m-HfO2(010) with TiN(001) top and bottom electrodes and 7.5 additional O atoms per nm², Hf atom (bonded to 7 O at 2.01 to 2.30 Å; 3.1 Å from the defect's centre; 3.1 Å into the monoclinic HfO2(010) from the electrode's outer plane) at interstitial H (2.1 Å into the monoclinic HfO2(010) from the electrode's outer plane) in a stack by r2SCAN (remark: one small model of the interface) → Bader charge on Hf in the ground state 2.71 e, core-hole-induced increase in on-site electron occupation for bands within about 1 eV of EF 0.15
hydroxylated m-HfO2(-111) surface with terminal OH, bridging OH and H2O coverages of 2.3, 2.3 and 2.3 nm⁻², surface Hf atom (bonded to 6 O, and to O of the adsorbate; 2.0 Å below the adsorbate-free surface's top heavy atom) beside intact adsorbed MoO2Cl2, θ = 0.76 nm⁻² by r2SCAN on r2SCAN+rVV10 geometries (remark: a bond of the surface opens) → Bader charge on Hf in the ground state 2.67 e, Bader charge on core-ionised Hf, counting the hole's positive charge 2.82 e
tetragonal HfSiO4 (I4_1/amd), vacancy–silicon complex (V_O–Si_Hf), charge state 0 by r2SCAN → Bader effective charge of an individual Hf atom at a distance of 2.8 Å from the defect center 2.62 e, Bader effective charge of an individual O atom at a distance of 2.9 Å from the defect center -1.59 e, Bader effective charge of an individual Si atom at a distance of 3.1 Å from the defect center 3.18 e, O Bader charge averaged over 2 atoms located 3.3 Å from the center of the defect -1.48 e, Bader effective charge of an individual O atom at a distance of 3.7 Å from the defect center -1.47 e, O Bader charge averaged over 2 atoms located 3.8 Å from the center of the defect -1.46 e